With DFT-r2SCAN, we obtain for triclinic Hf3HF11 (P1, no. 1) an ε∞ of 2.81, a wavenumber of the softest optical phonon of 78 cm^-1, a frequency of the highest optical mode at the Γ point (LO–TO splitting included) of 1452 cm^-1, a largest principal refractive index of 1.75 and a largest principal Born effective charge of Hf of 5.97 e.